rock-salt PbSe (space group Fm-3m), As on Pb's site by r2SCAN+rVV10 with HSE06 band edges + a hydrogenic model with r2SCAN's band mass (remark: spin-orbit coupling matters here, and is left out; this method missed its lab check) -> (+1/0) level relative to the valence band maximum 0.72 eV, (+1/0) level's depth below the conduction band minimum 0.00 eV
ligand redistribution IrHF$_5$(g) + BH$_3$(g) → IrH$_2$F$_4$(g) + BH$_2$F(g) by PBE0-D3(BJ) on a saddle from the learned potential OrbMol-v2 (remark: not checked against measurements; DFT didn't confirm this saddle; strong spin-orbit coupling is left out) -> relative electronic energy of the doublet TS (separated reactants = 0) 41.2 kJ mol⁻¹
the aqueous cleavage of the Zn-O bond of Zn(OH)(H2O)2-OSn(OH)3 (a cluster model of an oxide of In, Ga, Zn or Sn, such as IGZO or ITO) by water, 3 further explicit waters, in pure water, hydrolysis by ωB97M-V/SMD//B3LYP-D4 (remark: this method missed its lab check; the metal has fewer neighbors than in many solids, so may react far more easily than its film; the metal may hold too few waters; ωB97M-V's barriers on metals are below measured ones; forms with a further bridge, which can be much lower, were left out) -> gas-phase electronic component of the free-energy barrier at 25 °C 125.5 kJ mol⁻¹, solvation contribution to the Gibbs free energy of activation (implicit solvent, 25 °C) -82.7 kJ mol⁻¹, zero-point energy contribution to the Gibbs free energy of activation at 25 °C -8.1 kJ mol⁻¹, thermal enthalpy part of the Gibbs energy barrier at 25 °C 1.3 kJ mol⁻¹, −TΔS‡ at 25 °C -3.2 kJ mol⁻¹
gaseous Sb(NEtMe)2(OH), name: bis(ethylmethylamido)(hydroxo)antimony by ωB97M-V//ωB97X-D3(BJ) (remark: not checked against measurements; the ion is at best metastable) -> adiabatic EA -0.09 eV, vertical detachment energy (VDE) of the anion 1.40 eV
Pca2₁ ZrO$_2$ with 6.25% Er on cation sites, compensated by vacancies on 1.56% of O sites, ε = -2% (biaxial), (111) film, Zr$_{30}$Er$_2$O$_{63}$ SQS supercell, uniform P reversal, oxygen moving across the cation planes via a Pbcm structure by r2SCAN+rVV10 (remark: not checked against measurements) -> energy barrier to polarisation reversal, ΔE$_b$ 119.5 meV per formula unit, total energy change on polarization reversal with the dopant configuration frozen 7.0 meV per formula unit, P$_s$ = ΔP/2 along the c axis 65.6 μC cm⁻², out-of-plane spontaneous polarization 39.1 μC cm⁻²
ligand redistribution TaHF$_4$(g) + SiH$_4$(g) → TaH$_2$F$_3$(g) + SiH$_3$F(g) by ωB97X-D3(BJ) -> distance between the newly bonded Ta and H atoms in the first product 1.75 Å, Mayer bond order of the new Ta-H bond in the first product 0.97, q$_{Hirshfeld}$(Ta) in product 1 0.84 e, r(Si–F) for the bond formed in the second product 1.61 Å, MBO(Si–F) for the new bond in the second product 1.06, Hirshfeld charge of the silicon atom in the second product 0.43 e
W replacing Hf near the interface of amorphous HfO$_2$ on a single WSe$_2$ layer, 7-coordinated site (all O) in amorphous HfO$_2$, 5.9 Å away from interface 1 by HSE06+D3(BJ) (remark: one site in one model; this method missed its lab check) -> energy separation from the monolayer WSe$_2$ VBM up to the (+2/+1) transition level 0.28 eV, (+2/+1) transition level below the conduction band minimum of monolayer WSe$_2$ 1.47 eV, ε(+2/+1) − E$_{VBM}$, a-HfO$_2$ 2.62 eV, separation between the amorphous HfO$_2$ conduction-band edge and the +2/+1 trap level, E$_C$ − E$_t$ 2.93 eV, energy separation from the monolayer WSe$_2$ VBM up to the (+1/0) transition level 0.59 eV, (+1/0) transition level below the conduction band minimum of monolayer WSe$_2$ 1.16 eV
hexagonal La2O3 (space group P-3m1), N on O's site next to Si on La's site, charge -1, spin 1/2, on the O site with 4 La at a mean 2.39 Å, about C1 symmetry, nucleus: La with 7 O at 2.40 to 2.91 Å, 3.81 Å from the atom with the most spin by r2SCAN on HSE06 geometries (remark: this charge is never the stable one; the cell is far too small for this state; the isotropic part lacks core polarization) -> isotropic part of the ¹³⁹La hyperfine tensor 38.8 MHz, b(¹³⁹La) (A∥ = a$_{iso}$ + 2b) 9.99 MHz
elementary step RhO(CH$_2$CHCHCH$_2$)* + * → Rh(CH$_2$CHCHCH$_2$)* + O* on Rh(100) by rev-vdW-DF2 (remark: this method puts whole depositions too far uphill) -> reaction energy E$_{rxn}$, non-interacting separate adsorbates -0.02 eV
In$_2$O$_3$ (space group No. 206), bixbyite-type, [110] tensile loading, all other stress components relaxed by r²SCAN -> tensile stress (true) at 15% extension 16.6 GPa, tensile stress (true) at 16.2% extension 16.5 GPa, tensile stress (true) at 17.5% extension 15.4 GPa
ZnGaInO$_4$ (space group No. 10), hafnium–vacancy complex (Hf$_\text{In}$–V$_\text{Ga}$), with an ordered cation distribution, In sublattice site surrounded by 6 O at 2.19 Å on average, net spin moment 1 μB when the charge is -1 and 0 μB when it is -2 by HSE (remark: the carrier changes its orbital on the way; from an extrapolated curve; such barriers missed their lab check, and real ones can be far lower) -> classical hole-capture energy barrier from the crossing of the configuration-coordinate curves, initial charge -2 0.05 eV
Cd-Te bond breaking by H2O in the water-solvated Cd(OH)(H$_2$O)$_2$-TeH cluster model of CdTe, microsolvated by 3 additional waters, hydrolysis in pure water by LC-ωPBE-D3(BJ)/SMD//B3LYP-D4 (remark: this method missed its lab check; the metal has fewer neighbors than in many solids, so may react far more easily than its film; the metal may hold too few waters; ωB97M-V's barriers on metals are below measured ones) -> Gibbs energy of activation at 25 °C taken as the largest increase from the reactants or any preceding minimum 56.7 kJ mol⁻¹, lg(k/s⁻¹) per bond from Eyring theory in pure H2O at 25 °C 2.9
atomic Al adsorbed on Al/Co-terminated CoAl(110) precovered with 7.7 Al(CH3) per nm², cell cross-section 0.91 nm^2 by r2SCAN+rVV10//rev-vdW-DF2 (remark: the same calculation in rev-vdW-DF2 missed its lab check on clean surfaces; the slab's lower magnetic state isn't used) -> E$_f$ vs. bulk Al 0.29 eV, ΔΔE_ads vs. clean surface (positive = weaker binding) 0.83 eV
NH$_2$- and H-covered (10-10) face of GaN (one NH$_2$ on each topmost gallium, one H on each topmost nitrogen), etch step *Ga + *NH + HF(g) + H2O(g) → *Ga-F + *NH-H + H2O(g) (HF splitting its H-F bond over Ga and NH, with H2O as the proton's relay), supercell cross-section 0.99 nm² by rev-vdW-DF2//r2SCAN+rVV10 (remark: not checked against measurements) -> E$_{coads}$ (both molecules before reaction, negative when bound) -1.44 eV, ΔE$_{rxn}$ with reactants and products at infinite separation 1.61 eV, reaction energy from separated reactants to separated products at the most favorable site found 0.88 eV, reaction energy from separated reactants to adsorbed products 0.77 eV
zircon-type HfSiO$_4$, germanium substituting for hafnium (Ge$_\text{Hf}$), total magnetization (μB): 0 for q = 0, 1 for q = -1 by HSE (remark: one charge is never the lowest (negative U); such values missed their lab check) -> reorganization energy in charge state 0, from the optimized geometry of charge state -1 1.48 eV, Huang-Rhys parameter for charge state 0, from the relaxed geometry of charge state -1 37, effective phonon energy at charge 0, 0/-1 configuration coordinate 35 meV, reorganization energy in charge state -1, from the optimized geometry of charge state 0 1.76 eV, Huang-Rhys parameter for charge state -1, from the relaxed geometry of charge state 0 45, effective phonon energy at charge -1, 0/-1 configuration coordinate 35 meV
baddeleyite-type HfO$_2$, fluorine–lutetium complex (F$_\text{O}$–Lu$_\text{Hf}$), charge -1, spin 1/2, on the O site with 3 Hf at a mean 2.08 Å, about C1 symmetry, nucleus: Hf with 7 O at 2.04 to 2.26 Å, 5.65 Å from the atom with the most spin by r2SCAN on HSE06 geometries (remark: hardly checked against measurements for such a metal; the orbital term is left out, and may be large; the isotropic part lacks core polarization) -> isotropic hyperfine coupling constant of ¹⁷⁷Hf 16.0 MHz, axial part (A∥ − A$_{iso}$)/2 of the ¹⁷⁷Hf hyperfine tensor -0.43 MHz